Calculated properties

Within HSE, O vacancy in amorphous In–Si–Zn–O with a cation ratio In:Si:Zn of 3:1:2 (mean over 3 sites with 2 In + 1 Zn around the O site) (remark: a learned potential made the glass; not checked against measurements) is found to have a lowest single-hop barrier (charge +2, the vacancy moves) of 0.54 eV.

Within HSE, interstitial molecular N$_2$ in amorphous indium zinc oxide (In:Zn = 1:2) (mean over sites beside voids) (remark: a learned potential made the glass; not checked against measurements; a lower hop is often missed; one hop doesn't show how mobile it is) is found to have a lowest single-hop barrier (charge 0, N2 moves to another place) of 1.69 eV.

substitutional Cl on the O site in amorphous In-Ga-O (In:Ga = 1:5) (mean over sites) was studied in HSE06 (relaxed in HSE06) (remark: a learned potential made the glass; not checked against measurements; a lower hop is often missed; one hop doesn't show how mobile it is; the sites that gave a value needn't be typical), where its lowest single-hop barrier (charge +1, Cl moves to another place) equals 2.08 eV.

a-In-Ga-Sn-O (In:Ga:Sn = 1:1:1) containing an H_i defect (mean over sites) was studied in r²SCAN (remark: a learned potential made the glass; not checked against measurements; in r2SCAN it would probably ionise first at some sites), where its lowest single-hop barrier (charge -1, H moves among the metals) equals 0.66 eV.

an O vacancy holding one H in amorphous Ga-Sn oxide (Ga:Sn = 1:1) (mean over sites) was studied in HISS (remark: a learned potential made the glass; not checked against measurements), where its lowest single-hop barrier (charge +1, from H on metal to a hydroxyl) equals 1.33 eV.

a-In-Ga-Zn-O (In:Ga:Zn = 3:2:1) containing an O_i defect (mean over 3 sites with 1 In + 2 Ga around the defect's anion) was studied in HSE (remark: a learned potential made the glass; not checked against measurements; it may sooner change its charge at some sites; a lower hop is often missed), where its lowest single-hop barrier (charge -2, the spare oxide ion moves on) equals 0.87 eV.

Within r²SCAN, interstitial H in amorphous Al-Sn-Zn oxide (Al:Sn:Zn = 1:2:4) (mean over sites) (remark: a learned potential made the glass; not checked against measurements) is found to have a lowest single-hop barrier (charge +1, the proton moves to another O) of 0.61 eV.

Within HISS, a-In-Sn-Zn-O (In:Sn:Zn = 3:1:2) containing an H_i defect (mean over sites) (remark: a learned potential made the glass; not checked against measurements; only 6 of 18 sites gave a value; in r2SCAN it would probably ionise first at some sites; a larger cell would probably lower r2SCAN's barrier at most sites) is found to have a lowest single-hop barrier (charge -1, from H on metal to a hydroxyl) of 1.03 eV.

an H at an O vacancy site in amorphous In Ta oxide with In and Ta in the atomic ratio 5:1 (mean over sites) was studied in DD-PBE0 (remark: a learned potential made the glass; not checked against measurements; in r2SCAN it would probably ionise first at some sites), where its lowest single-hop barrier (charge +1, H moves among the metals) equals 1.18 eV and its lowest single-hop barrier (charge +1, from H on metal to a hydroxyl) equals 1.22 eV.

Within HSE, substitutional F at the O site in a-InGaZnO with In:Ga:Zn = 3:1:1 (mean over 3 sites with 2 In + 1 Zn around the defect's anion) (remark: a learned potential made the glass; not checked against measurements; a lower hop is often missed; one hop doesn't show how mobile it is) is found to have a lowest single-hop barrier (charge +1, F moves to another place) of 1.32 eV.

Within r²SCAN, oxygen interstitial (O_i) in a-InGaZnO$_4$ quenched at a rate of 3 K/ps (mean over sites) (remark: a learned potential made the glass; not checked against measurements; it may sooner change its charge at most sites; a lower hop is often missed) is found to have a lowest single-hop barrier (charge 0, the O-O bond passes to another pair of O) of 0.94 eV.

H at an interstitial site in a-SnO$_2$ (mean over sites) was studied in r²SCAN (remark: a learned potential made the glass; not checked against measurements), where its lowest single-hop barrier (charge +1, the proton moves to another O) equals 0.59 eV.

a-In-Ga-Zn-O (In:Ga:Zn = 1:3:6) containing an H_i defect (mean over 7 sites with 1 Ga + 1 Zn around the hydroxyl's O) was studied in HSE (remark: a learned potential made the glass; not checked against measurements), where its lowest single-hop barrier (charge +1, the proton moves to another O) equals 0.84 eV.

Within r²SCAN, V_O defect in amorphous In-Sn oxide, In/Sn = 1/1 (mean over sites) (remark: a learned potential made the glass; not checked against measurements) is found to have a lowest single-hop barrier (charge +2, the vacancy moves) of 0.60 eV.

Within HSE06 (relaxed in HSE06), an H at an O vacancy site in amorphous In Sc oxide with In and Sc in the atomic ratio 5:1 (mean over sites) (remark: a learned potential made the glass; not checked against measurements; in r2SCAN it would probably ionise first at some sites) is found to have a lowest single-hop barrier (charge +1, from H on metal to a hydroxyl) of 1.48 eV.

Within HSE, hydrogen interstitial (H_i) in amorphous In-Zn oxide with In:Zn = 2:1 (mean over 7 sites with 3 In around the hydroxyl's O) (remark: a learned potential made the glass; not checked against measurements) is found to have a lowest single-hop barrier (charge +1, the proton moves to another O) of 0.72 eV.

Within HSE, an O vacancy holding one H in amorphous In-Zn oxide (In:Zn = 1:5) (mean over 3 sites with 1 In + 3 Zn around the site) (remark: a learned potential made the glass; not checked against measurements; in r2SCAN it would probably ionise first at some sites) is found to have a lowest single-hop barrier (charge +1, from H on metal to a hydroxyl) of 1.32 eV.

substitutional Cl on the O site in amorphous In-Ga-O (In:Ga = 2:1) (mean over sites) was studied in HSE06 (relaxed in HSE06) (remark: a learned potential made the glass; not checked against measurements; a lower hop is often missed; one hop doesn't show how mobile it is), where its lowest single-hop barrier (charge +1, Cl moves to another place) equals 1.64 eV.

Within HISS, oxygen interstitial (O_i) in amorphous In-Zn oxide with In:Zn = 1:3 (mean over sites) (remark: a learned potential made the glass; not checked against measurements; it may sooner change its charge at most sites; a lower hop is often missed) is found to have a lowest single-hop barrier (charge 0, the O-O bond passes to another pair of O) of 1.81 eV.

a-In-Ga-Zn-O (In:Ga:Zn = 5:1:3) containing an F_i defect (mean over sites) was studied in HISS (remark: a learned potential made the glass; not checked against measurements; a lower hop is often missed; one hop doesn't show how mobile it is), where its lowest single-hop barrier (charge -1, F moves to another place) equals 1.07 eV.